Within N12, Te incorporated on the S sublattice (Te_S) (site 3 of 3) in wurtz-stannite AgCd2GaS4 (1 in 16) is found to have a calculated largest eigenvalue gap in the neighborhood of the Fermi level of 1.217 eV and a calculated energy gap between occupied and unoccupied states of 1.217 eV. When undoped AgCd2GaS4 (orthorhombic, Pmn21) is measured, the optical gap is 2.15 eV (300 K). Within DD-RSH-CAM, substitutional K on the Rb site (8-fold site) in Rb3MgH5 [I4/mcm, #140] (1 in 12) is found to have a calculated largest eigenvalue gap in the neighborhood of the Fermi level of 5.811 eV and a calculated energy gap between occupied and unoccupied states of 5.811 eV. Within hybrid DFT (HSE06), B incorporated on the Si sublattice (B_Si) in Sr2ZnSi2O7 (distrontium zinc disilicate) [P-42_1m] (1 in 8) is found to have a calculated largest eigenvalue gap in the neighborhood of the Fermi level of 3.457 eV, a calculated energy gap between occupied and unoccupied states of 2.315 eV, a total spin moment m_s of the cell of 1 μB and a maximum spin magnetic moment on a single atom of 0.599 μB. Within hybrid DFT (HSE06), N incorporated on the O sublattice (N_O) (2-fold site) in SbTaO4 [Pnna] (6.25% N) is found to have a calculated largest eigenvalue gap in the neighborhood of the Fermi level of 1.706 eV, a calculated energy gap between occupied and unoccupied states of 1.706 eV, a total spin moment m_s of the cell of 1 μB and a maximum spin magnetic moment on a single atom of 0.722 μB. In the lab, undoped SbTaO4 (phase not stated) shows a band gap of 3.7 eV (powder).